Compound, Space group, Theory, Lowest optical phonon at the zone centre (negative if imaginary) [cm⁻¹]
hexagonal Zr2Au2GaAl, No. 187, MACE-MPA-0 (machine-learned potential), -74.46